formula, symmetry, system, method, remark, result
Sn4SeTe3, "P2/c, monoclinic", "selenium-site antimony, 1/4 substitution", optB88-vdW, -, calculated electronic gap between occupied and empty levels 0.000 eV
InGa3Te2Se2, "R3m, rhombohedral", "gallium-site iron (next to 1 Ga and 3 Se), 1/12 substitution", rVV10, "doubtful: the moment doesn't fit the electron count, so bands are partly filled on this k-mesh", calculated electronic gap between occupied and empty levels 0.000 eV
Na3GaI4, "I4/mmm, tetragonal", "gallium-site silicon, 1/4 substitution", HISS, -, calculated electronic gap between occupied and empty levels 0.000 eV
Ga5AlN3P3, Cm, "neutral Ga vacancy (next to 4 P), 36-atom cell", r2SCAN+D3(BJ)-ATM, -, calculated electronic gap between occupied and empty levels 0.000 eV
Li5CuO4, C2/m, "neutral Li vacancy (site 2 of 3), 40-atom cell", r2SCAN+rVV10, "doubtful: the k-points may have missed a band edge, or a crossing of bands", calculated electronic gap between occupied and empty levels 0.025 eV
AgNCO, "R-3, rhombohedral", "nitrogen-site phosphorus, 1/6 substitution", PBEsol, -, calculated electronic gap between occupied and empty levels 0.739 eV
Sc2SSe2, "Immm, orthorhombic", "selenium-site arsenic, 6.25% As substitution", LDA, -, calculated electronic gap between occupied and empty levels 0.000 eV
ZnN6, "C2, monoclinic", "zinc-site bismuth, 1/6 substitution", RS-DDH, -, calculated electronic gap between occupied and empty levels 3.122 eV; cell spin magnetic moment 1 Bohr magnetons; largest on-site spin moment 0.234 Bohr magnetons